Computed values

Calculations on SiH2I2 on an otherwise clean Cu(111) surface (adsorbed without dissociation, 1.14/nm²) with rev-vdW-DF2 (remark: partly dissociated, with a bond stretched by over 18%; at best metastable, as a reacted form is lower in r2SCAN+rVV10) yield a minimum Si-Cu distance between adsorbate Si and surface Cu of 2.39 Å.